Computed values

Within r2SCAN+rVV10 on rev-vdW-DF2 geometries, one Re atom on suspended single-layer 1H-TaS2 containing one Ta vacancy (remark: this method missed its lab check; a second code binds it more weakly; noisy, as this method makes the sheet falsely magnetic) is found to have an E_sheet + E_free atom − E_sheet+atom at the most stable site of 12.84 eV. Off-center N_Ni paired with off-center O_Ni in NiAl (space group Pm-3m) (CsCl-type lattice, 108-site simulation cell, r(N–O) = 2.72 Å, nominal site separation 2.86 Å, without shared host neighbors, N next to 1 Ni and 4 Al, O 4-fold coordinated by Al) was studied in RPBE on rescaled r2SCAN geometries (remark: not checked against measurements; may include binding to the vacancies beside the guests; the interaction reaches far, so further shells and periodic images may matter), where its binding energy (positive for attraction) equals 1.236 eV. Within HSE06+rVV10 on r2SCAN+rVV10 geometries, isolated Zn atom on defective free-standing ML 1T-PtSe2 (one V_Se, upper Se sublayer) (remark: the same calculation in r2SCAN+rVV10 missed its lab check) is found to have an E_sheet + E_free atom − E_sheet+atom at the most stable site of 2.01 eV, a transition-state energy relative to the isolated atom, for passage through the sheet of -0.19 eV, an energy relative to an adatom on the pristine sheet at its deepest site of -1.82 eV and a transition-state energy for passing through the sheet, relative to an adatom on the pristine sheet of 0.00 eV. Within HSE06+rVV10 on r2SCAN+rVV10 geometries, K adatom on free-standing 1H-phase MoS2 monolayer with three missing S columns about a single ring (remark: the same calculation in r2SCAN+rVV10 missed its lab check) is found to have an E_sheet + E_free atom − E_sheet+atom at the most stable site of 3.27 eV, a transition-state energy relative to the isolated atom, for passage through the sheet of 1.39 eV, an energy relative to an adatom on the pristine sheet at its deepest site of -1.35 eV and a transition-state energy for passing through the sheet, relative to an adatom on the pristine sheet of 3.31 eV. isolated Rh atom on defective free-standing ML 1T-ZrS2 (one V_S, upper S sublayer) was studied in RPBE on r2SCAN+rVV10 geometries (remark: the same calculation in r2SCAN+rVV10 missed its lab check), where its E_sheet + E_free atom − E_sheet+atom at the most stable site equals 4.86 eV, its transition-state energy relative to the isolated atom, for passage through the sheet equals -2.94 eV, its energy relative to an adatom on the pristine sheet at its deepest site equals -0.89 eV and its transition-state energy for passing through the sheet, relative to an adatom on the pristine sheet equals 1.03 eV. Within HSE06+rVV10 on r2SCAN+rVV10 geometries, a single Pt atom on freestanding graphene containing a 21.8° tilt grain boundary composed of 5-7 rings (remark: the same calculation in r2SCAN+rVV10 missed its lab check) is found to have an E_sheet + E_free atom − E_sheet+atom at the most stable site of 2.01 eV, a transition-state energy relative to the isolated atom, for passage through the sheet of 3.62 eV, an energy relative to an adatom on the pristine sheet at its deepest site of -0.41 eV and a transition-state energy for passing through the sheet, relative to an adatom on the pristine sheet of 5.22 eV. Within RPBE on r2SCAN+rVV10 geometries, single Mo atom on free-standing graphene with a six-atom vacancy (one ring removed) whose 6 edge atoms are substituted by N (remark: the same calculation in r2SCAN+rVV10 missed its lab check) is found to have an E_sheet + E_free atom − E_sheet+atom at the most stable site of 4.47 eV and an energy relative to an adatom on the pristine sheet at its deepest site of -4.64 eV. lone tungsten adatom on suspended monolayer 1H-MoTe2 with one oxygen dopant replacing an Te atom of the upper face was studied in rev-vdW-DF2 on r2SCAN+rVV10 geometries (remark: the same calculation in r2SCAN+rVV10 missed its lab check), where its E_sheet + E_free atom − E_sheet+atom at the most stable site equals 6.09 eV and its energy relative to an adatom on the pristine sheet at its deepest site equals -4.34 eV. The Al-Al pair (Al on Rh's site) in Rh (space group Fm-3m) (108-site supercell, 4.66 Å apart, on lattice sites 4.66 Å apart, sharing 2 host neighbours) was studied in r2SCAN meta-GGA (remark: this method missed its lab check on indium's pairs in Cu and Ag), where its binding energy (positive for attraction) equals -0.037 eV. one Co adatom on free-standing monolayer h-BN with a four-atom hole (one N and its three neighbours) whose 6 rim atoms are replaced by O was studied in rev-vdW-DF2 on r2SCAN+rVV10 geometries (remark: the same calculation in r2SCAN+rVV10 missed its lab check), where its E_sheet + E_free atom − E_sheet+atom at the most stable site equals 0.48 eV, its transition-state energy relative to the isolated atom, for passage through the sheet equals -0.03 eV, its energy relative to an adatom on the pristine sheet at its deepest site equals 0.07 eV and its transition-state energy for passing through the sheet, relative to an adatom on the pristine sheet equals 0.53 eV. The Cl_Cu + H_i defect complex in Cu (space group Fm-3m) (108-site cell, 2.46 Å separation, no common host neighbours, H with 5 Cu neighbours) was studied in RPBE on rescaled r2SCAN geometries (remark: not checked against measurements), where its binding energy (positive for attraction) equals 0.077 eV. single Ir atom on freestanding 1H-WSe2 monolayer with one Se vacancy in the top Se layer was studied in RPBE on r2SCAN+rVV10 geometries (remark: the same calculation in r2SCAN+rVV10 missed its lab check), where its E_sheet + E_free atom − E_sheet+atom at the most stable site equals 4.81 eV, its transition-state energy relative to the isolated atom, for passage through the sheet equals -1.65 eV, its energy relative to an adatom on the pristine sheet at its deepest site equals -2.97 eV and its transition-state energy for passing through the sheet, relative to an adatom on the pristine sheet equals 0.20 eV. Within RPBE on r2SCAN+rVV10 geometries, single Zn atom on free-standing monolayer 1H-MoSe2 with a V_MoSe6 vacancy complex (one Mo and its six Se neighbours missing) (remark: the same calculation in r2SCAN+rVV10 missed its lab check; the empty opening is metastable) is found to have an E_sheet + E_free atom − E_sheet+atom at the most stable site of 2.63 eV and an energy relative to an adatom on the pristine sheet at its deepest site of -2.77 eV. one W atom on free-standing monolayer 1H-MoS2 with one Mo vacancy was studied in r2SCAN+rVV10 (remark: this method missed its lab check), where its E_sheet + E_free atom − E_sheet+atom at the most stable site equals 15.70 eV, its ΔE at the most stable site vs. bulk W equals -7.34 eV and its energy relative to an adatom on the pristine sheet at its deepest site equals -13.77 eV. a single Zr adatom on free-standing monolayer h-BN containing a B monovacancy with its 3 edge atoms substituted by O was studied in r2SCAN+rVV10 (remark: this method missed its lab check), where its E_sheet + E_free atom − E_sheet+atom at the most stable site equals 1.73 eV, its ΔE at the most stable site vs. bulk Zr equals 4.23 eV and its energy relative to an adatom on the pristine sheet at its deepest site equals -0.71 eV. Within HSE06+rVV10 on r2SCAN+rVV10 geometries, single vanadium atom on free-standing graphene with a four-atom vacancy centred on one C with its three neighbours, its 6 edge atoms each bonded to one H (remark: the same calculation in r2SCAN+rVV10 missed its lab check) is found to have an E_sheet + E_free atom − E_sheet+atom at the most stable site of 2.17 eV and an energy relative to an adatom on the pristine sheet at its deepest site of -1.41 eV. Within r2SCAN+rVV10, Mn/InSe monolayer with one upper-face Se monovacancy (one Mn atom, no substrate) (remark: this method missed its lab check) is found to have an E_sheet + E_free atom − E_sheet+atom at the most stable site of 2.74 eV, a transition-state energy relative to the isolated atom, for passage through the sheet of -1.10 eV, a ΔE at the most stable site vs. bulk Mn of 0.72 eV, an energy of the penetration transition state referenced to bulk Mn of 2.36 eV, an energy relative to an adatom on the pristine sheet at its deepest site of -2.02 eV and a transition-state energy for passing through the sheet, relative to an adatom on the pristine sheet of -0.38 eV. one Co atom on free-standing monolayer 1H-WSe2 with two neighbouring empty Se columns was studied in r2SCAN+rVV10 (remark: this method missed its lab check), where its E_sheet + E_free atom − E_sheet+atom at the most stable site equals 4.07 eV, its transition-state energy relative to the isolated atom, for passage through the sheet equals -3.25 eV, its ΔE at the most stable site vs. bulk Co equals 0.82 eV, its energy of the penetration transition state referenced to bulk Co equals 1.65 eV, its energy relative to an adatom on the pristine sheet at its deepest site equals -2.36 eV and its transition-state energy for passing through the sheet, relative to an adatom on the pristine sheet equals -1.53 eV. lone iron adatom on suspended monolayer graphene with a single C vacancy whose 3 bordering atoms are all nitrogen substitutionals was studied in r2SCAN+rVV10 (remark: this method missed its lab check), where its E_sheet + E_free atom − E_sheet+atom at the most stable site equals 4.56 eV, its transition-state energy relative to the isolated atom, for passage through the sheet equals -2.95 eV, its ΔE at the most stable site vs. bulk Fe equals 0.33 eV, its energy of the penetration transition state referenced to bulk Fe equals 1.94 eV, its energy relative to an adatom on the pristine sheet at its deepest site equals -3.90 eV and its transition-state energy for passing through the sheet, relative to an adatom on the pristine sheet equals -2.29 eV. a lone Rh atom on unsupported monolayer 1H-MoS2 with one S vacancy on the upper face, under 6% in-plane biaxial tension was studied in r2SCAN+rVV10 (remark: this method missed its lab check), where its E_sheet + E_free atom − E_sheet+atom at the most stable site equals 5.08 eV, its transition-state energy relative to the isolated atom, for passage through the sheet equals -3.76 eV, its ΔE at the most stable site vs. bulk Rh equals 0.71 eV, its energy of the penetration transition state referenced to bulk Rh equals 2.03 eV, its energy relative to an adatom on the pristine sheet at its deepest site equals -1.69 eV and its transition-state energy for passing through the sheet, relative to an adatom on the pristine sheet equals -0.37 eV. Within RPBE on r2SCAN+rVV10 geometries, one Pd atom on free-standing pristine monolayer 1H-MoS2 (remark: the same calculation in r2SCAN+rVV10 missed its lab check) is found to have an E_sheet + E_free atom − E_sheet+atom at the most stable site of 1.52 eV. Within HSE06+rVV10 on r2SCAN+rVV10 geometries, single Ti atom on freestanding pristine monolayer WS2 in the 1H phase (remark: the same calculation in r2SCAN+rVV10 missed its lab check; a lower state that displaces an atom of the sheet isn't counted) is found to have an E_sheet + E_free atom − E_sheet+atom at the most stable site of 1.65 eV. Within HSE06+rVV10 on r2SCAN+rVV10 geometries, Mn adatom on a free-standing 1T-HfS2 monolayer with a nearest-neighbour S divacancy across the layer, one vacancy in the top and one in the bottom face (remark: the same calculation in r2SCAN+rVV10 missed its lab check) is found to have an E_sheet + E_free atom − E_sheet+atom at the most stable site of 2.44 eV, a transition-state energy relative to the isolated atom, for passage through the sheet of -0.62 eV, an energy relative to an adatom on the pristine sheet at its deepest site of -0.61 eV and a transition-state energy for passing through the sheet, relative to an adatom on the pristine sheet of 1.22 eV. isolated copper atom on a free-standing hexagonal BN monolayer with a single nitrogen vacancy was studied in RPBE on r2SCAN+rVV10 geometries (remark: the same calculation in r2SCAN+rVV10 missed its lab check), where its E_sheet + E_free atom − E_sheet+atom at the most stable site equals 2.27 eV, its transition-state energy relative to the isolated atom, for passage through the sheet equals 0.37 eV, its energy relative to an adatom on the pristine sheet at its deepest site equals -2.39 eV and its transition-state energy for passing through the sheet, relative to an adatom on the pristine sheet equals 0.26 eV. Within rev-vdW-DF2, one Pb atom on suspended single-layer 1H-TaS2 containing one Ta vacancy (remark: the same calculation in r2SCAN+rVV10 missed its lab check) is found to have an E_sheet + E_free atom − E_sheet+atom at the most stable site of 4.60 eV, a transition-state energy relative to the isolated atom, for passage through the sheet of -3.71 eV, a ΔE at the most stable site vs. bulk Pb of -1.46 eV, an energy of the penetration transition state referenced to bulk Pb of -0.56 eV, an energy relative to an adatom on the pristine sheet at its deepest site of -0.82 eV and a transition-state energy for passing through the sheet, relative to an adatom on the pristine sheet of 0.07 eV. a single Ni adatom on free-standing monolayer h-BN containing a B monovacancy with its 3 edge atoms substituted by O was studied in HSE06+rVV10 on r2SCAN+rVV10 geometries (remark: the same calculation in r2SCAN+rVV10 missed its lab check), where its E_sheet + E_free atom − E_sheet+atom at the most stable site equals 0.52 eV and its energy relative to an adatom on the pristine sheet at its deepest site equals -0.28 eV. Within r2SCAN+rVV10, single Li atom on freestanding monolayer h-BN with a tetravacancy (one B and its three nearest neighbours missing) (remark: this method missed its lab check) is found to have an E_sheet + E_free atom − E_sheet+atom at the most stable site of 1.40 eV, a ΔE at the most stable site vs. bulk Li of 0.22 eV and an energy relative to an adatom on the pristine sheet at its deepest site of -1.26 eV. a lone tantalum (Ta) atom on free-standing monolayer h-BN with a six-atom vacancy (one ring) singly H-terminated at each of 6 rim atoms was studied in r2SCAN+rVV10 (remark: this method missed its lab check; a lower state that displaces an atom of the sheet isn't counted), where its E_sheet + E_free atom − E_sheet+atom at the most stable site equals 1.66 eV, its ΔE at the most stable site vs. bulk Ta equals 6.64 eV and its energy relative to an adatom on the pristine sheet at its deepest site equals -0.86 eV. Within RPBE on rescaled r2SCAN geometries, the H-N pair (interstitial H and interstitial N) in Ta (space group Im-3m) (108-site supercell, 3.22 Å apart, sharing 1 host neighbour, H beside 4 Ta, N beside 6 Ta) (remark: not checked against measurements) is found to have a binding energy (positive for attraction) of -0.146 eV. Within r2SCAN+rVV10 on rev-vdW-DF2 geometries, Ru adatom on a free-standing 1H-NbS2 monolayer with a V_S2 column vacancy (top and bottom S of the same column missing) (remark: this method missed its lab check; noisy, as this method makes the sheet falsely magnetic) is found to have an E_sheet + E_free atom − E_sheet+atom at the most stable site of 6.57 eV, a transition-state energy relative to the isolated atom, for passage through the sheet of -4.59 eV, an energy relative to an adatom on the pristine sheet at its deepest site of -2.04 eV and a transition-state energy for passing through the sheet, relative to an adatom on the pristine sheet of -0.05 eV. one Cr atom on free-standing monolayer 1T-HfSe2 with two Se vacancies, one in each face and as close as they can be was studied in rev-vdW-DF2 on r2SCAN+rVV10 geometries (remark: the same calculation in r2SCAN+rVV10 missed its lab check; the empty opening is metastable), where its E_sheet + E_free atom − E_sheet+atom at the most stable site equals 2.70 eV, its transition-state energy relative to the isolated atom, for passage through the sheet equals -1.77 eV, its energy relative to an adatom on the pristine sheet at its deepest site equals -0.27 eV and its transition-state energy for passing through the sheet, relative to an adatom on the pristine sheet equals 0.66 eV. one Cd atom on suspended single-layer 1H-WSe2 containing one W vacancy was studied in r2SCAN+rVV10 (remark: this method missed its lab check), where its E_sheet + E_free atom − E_sheet+atom at the most stable site equals 2.39 eV, its ΔE at the most stable site vs. bulk Cd equals -1.06 eV and its energy relative to an adatom on the pristine sheet at its deepest site equals -2.17 eV.